First-principles data

According to B2GP-PLYP-D3(BJ)//ωB97X-D3(BJ), gaseous SbH2(SiH3) (name: dihydrido(silyl)antimony) (remark: not checked against measurements) has a vertical ionization energy of 9.20 eV and an adiabatic ionization energy of 8.49 eV.

According to ωB97M-V//ωB97X-D3(BJ), gaseous Ru(dmbd)(CO) (name: carbonyl(2,3-dimethylbutadiene)ruthenium) (remark: not checked against measurements) has a vertical ionization energy of 7.29 eV, an adiabatic ionization energy of 6.62 eV, a vertical electron affinity of 0.37 eV, an adiabatic electron affinity of 0.70 eV and an anion vertical detachment energy of 0.92 eV.

According to r2SCAN-D4//ωB97X-D3(BJ), gaseous S2F2 (name: disulfur difluoride) (remark: this method's mean absolute error is over its lab check's limit) has a vertical ionization energy of 10.70 eV and an adiabatic electron affinity of 1.53 eV.

According to ωB97M-V//ωB97X-D3(BJ), gaseous InCpMe2 (name: (cyclopentadienyl)dimethylindium) (remark: not checked against measurements) has a vertical ionization energy of 7.99 eV, an adiabatic ionization energy of 7.42 eV, an adiabatic electron affinity (the anion is rearranged) of 0.53 eV and an anion vertical detachment energy (the anion is rearranged) of 1.53 eV.

At the r2SCAN-D4//ωB97X-D3(BJ) level, gaseous Cu(CO)3 (name: tricarbonylcopper) (remark: not checked against measurements) shows a vertical ionization energy of 6.68 eV, an adiabatic ionization energy of 6.74 eV, a vertical electron affinity of 1.01 eV, an adiabatic electron affinity of 1.23 eV and an anion vertical detachment energy of 1.21 eV.

According to CCSD(T)//ωB97X-D3(BJ), gaseous HOCl (name: hypochlorous acid) (remark: not checked against measurements) has a vertical ionization energy of 11.22 eV, an adiabatic ionization energy of 11.06 eV, an adiabatic electron affinity (the anion is in loosely held pieces) of 1.98 eV and an anion vertical detachment energy (the anion is in loosely held pieces) of 4.40 eV.

According to B2GP-PLYP-D3(BJ)//ωB97X-D3(BJ), gaseous Ta(NtBu)F2 (name: (tert-butylimido)difluorotantalum) (remark: not checked against measurements) has a vertical ionization energy of 8.28 eV, an adiabatic ionization energy of 7.75 eV, a vertical electron affinity of 1.36 eV, an adiabatic electron affinity of 1.41 eV and an anion vertical detachment energy of 1.47 eV.

According to PBE0-D3(BJ)//ωB97X-D3(BJ), gaseous ZrCpMe2 (name: (cyclopentadienyl)dimethylzirconium) (remark: not checked against measurements) has a vertical ionization energy of 6.14 eV, an adiabatic ionization energy of 5.86 eV and a vertical electron affinity of 0.13 eV.

According to ωB97M-V//ωB97X-D3(BJ), gaseous V(O)H3 (name: trihydridooxovanadium) (remark: not checked against measurements) has a vertical ionization energy of 12.00 eV, a vertical electron affinity of 1.88 eV, an adiabatic electron affinity of 2.45 eV and an anion vertical detachment energy of 2.78 eV.

At the r2SCAN-D4//ωB97X-D3(BJ) level, gaseous PbI2 (name: lead diiodide) (remark: not checked against measurements) shows a vertical ionization energy of 8.70 eV, an adiabatic ionization energy (the cation is rearranged) of 8.53 eV and an adiabatic electron affinity of 1.99 eV.

At the B2GP-PLYP-D3(BJ)//ωB97X-D3(BJ) level, gaseous RuCpMe (name: (cyclopentadienyl)(methyl)ruthenium) (remark: not checked against measurements) shows a vertical ionization energy of 7.23 eV, an adiabatic ionization energy of 6.94 eV and a vertical electron affinity of 0.10 eV.

At the B2GP-PLYP-D3(BJ)//ωB97X-D3(BJ) level, gaseous XeF (name: xenon monofluoride) (remark: not checked against measurements) shows a vertical ionization energy of 11.86 eV, an adiabatic ionization energy of 10.44 eV, a vertical electron affinity of 3.06 eV, an adiabatic electron affinity (the anion is in loosely held pieces) of 3.49 eV and an anion vertical detachment energy (the anion is in loosely held pieces) of 3.55 eV.

According to B2GP-PLYP-D3(BJ)//ωB97X-D3(BJ), gaseous SrCl (name: strontium monochloride) (remark: not checked against measurements) has a vertical ionization energy of 5.66 eV, an adiabatic ionization energy of 5.61 eV, a vertical electron affinity of 1.06 eV, an adiabatic electron affinity of 1.11 eV and an anion vertical detachment energy of 1.13 eV.

According to B2GP-PLYP-D3(BJ)//ωB97X-D3(BJ), gaseous Al(CF3)Cl (name: chloro(trifluoromethyl)aluminium) (remark: not checked against measurements) has a vertical ionization energy of 8.90 eV, an adiabatic ionization energy (the cation is rearranged) of 6.38 eV, a vertical electron affinity of 1.84 eV, an adiabatic electron affinity of 2.34 eV and an anion vertical detachment energy of 2.80 eV.

According to PBE0-D3(BJ)//ωB97X-D3(BJ), gaseous Et2O (name: diethyl ether) has a vertical ionization energy of 9.49 eV and an adiabatic ionization energy of 9.15 eV.

At the ωB97M-V//ωB97X-D3(BJ) level, gaseous InMe3(NH3) (name: amminetrimethylindium) (remark: not checked against measurements) shows a vertical ionization energy of 8.48 eV and an adiabatic ionization energy of 7.48 eV.

At the PBE0-D3(BJ)//ωB97X-D3(BJ) level, gaseous TaF4(NCO) (name: tetrafluoro(isocyanato)tantalum) (remark: not checked against measurements) shows a vertical ionization energy of 12.15 eV, an adiabatic ionization energy of 10.86 eV, a vertical electron affinity of 0.96 eV, an adiabatic electron affinity of 1.39 eV and an anion vertical detachment energy of 2.65 eV.

At the CCSD(T)//ωB97X-D3(BJ) level, gaseous NiClBr (name: bromochloronickel) (remark: not checked against measurements) shows a vertical ionization energy of 10.95 eV and an adiabatic electron affinity of 3.11 eV.

According to PBE0-D3(BJ)//ωB97X-D3(BJ), gaseous NbBr (name: niobium monobromide) (remark: not checked against measurements) has a vertical ionization energy of 7.29 eV, an adiabatic ionization energy of 7.18 eV and a vertical electron affinity of 1.10 eV.

According to ωB97M-V//ωB97X-D3(BJ), gaseous Al(iBu)3 (name: triisobutylaluminium (TIBA)) has a vertical ionization energy of 8.79 eV and an adiabatic ionization energy of 7.91 eV.

According to ωB97M-V//ωB97X-D3(BJ), gaseous Mo(OH)4 (name: tetrahydroxomolybdenum) (remark: not checked against measurements) has a vertical ionization energy of 8.06 eV and an adiabatic ionization energy of 7.13 eV.

At the CCSD(T)//ωB97X-D3(BJ) level, gaseous Si(NH2)2 (name: diamidosilicon) (remark: not checked against measurements) shows a vertical ionization energy of 8.84 eV and an adiabatic ionization energy of 8.28 eV.

According to CCSD(T)//ωB97X-D3(BJ), gaseous WMe3 (name: trimethyltungsten) (remark: not checked against measurements) has a vertical ionization energy of 7.22 eV, a vertical electron affinity of 0.36 eV, an adiabatic electron affinity of 0.43 eV and an anion vertical detachment energy of 0.40 eV.

According to CCSD(T)//ωB97X-D3(BJ), gaseous BiF3 (name: bismuth trifluoride) (remark: not checked against measurements) has a vertical ionization energy of 12.70 eV, an adiabatic ionization energy of 12.48 eV, a vertical electron affinity of 0.67 eV, an adiabatic electron affinity of 1.40 eV and an anion vertical detachment energy of 3.29 eV.

At the B2GP-PLYP-D3(BJ)//ωB97X-D3(BJ) level, gaseous Mo(PhEt)2 (name: bis(ethylbenzene)molybdenum) (remark: not checked against measurements) shows a vertical ionization energy of 5.31 eV and an adiabatic ionization energy of 5.34 eV.

According to r2SCAN-D4//ωB97X-D3(BJ), gaseous ReO2F2 (name: difluorodioxorhenium) (remark: not checked against measurements) has a vertical ionization energy of 9.93 eV, an adiabatic ionization energy of 9.10 eV, a vertical electron affinity of 1.74 eV, an adiabatic electron affinity of 2.45 eV and an anion vertical detachment energy of 3.21 eV.

According to PBE0-D3(BJ)//ωB97X-D3(BJ), gaseous Ru(NH2) (name: amidoruthenium) (remark: not checked against measurements) has a vertical ionization energy of 7.24 eV, an adiabatic ionization energy of 7.25 eV and a vertical electron affinity of 0.66 eV.

According to r2SCAN-D4//ωB97X-D3(BJ), gaseous GaOI (name: iodooxogallium) (remark: not checked against measurements) has a vertical ionization energy of 9.76 eV, an adiabatic ionization energy of 9.60 eV and an adiabatic electron affinity of 2.00 eV.

According to PBE0-D3(BJ)//ωB97X-D3(BJ), gaseous B(OiPr)3 (name: triisopropoxyborane) (remark: not checked against measurements) has a vertical ionization energy of 9.49 eV and an adiabatic ionization energy (the cation is rearranged) of 8.60 eV.

At the CCSD(T)//ωB97X-D3(BJ) level, gaseous GaMe2F (name: fluorodimethylgallium) shows a vertical ionization energy of 10.44 eV.

According to B2GP-PLYP-D3(BJ)//ωB97X-D3(BJ), gaseous WH2F2 (name: difluorodihydridotungsten) (remark: not checked against measurements; a ground state's spin is unsure) has a vertical ionization energy of 8.76 eV, an adiabatic ionization energy of 8.24 eV, a vertical electron affinity of 0.70 eV, an adiabatic electron affinity of 0.87 eV and an anion vertical detachment energy of 1.88 eV.

At the r2SCAN-D4//ωB97X-D3(BJ) level, gaseous GeCl3(acac) (name: (acetylacetonato)trichlorogermane) (remark: not checked against measurements) shows a vertical ionization energy of 9.18 eV, an adiabatic ionization energy (the cation is rearranged) of 8.84 eV, a vertical electron affinity of 0.97 eV, an adiabatic electron affinity of 1.58 eV and an anion vertical detachment energy of 1.97 eV.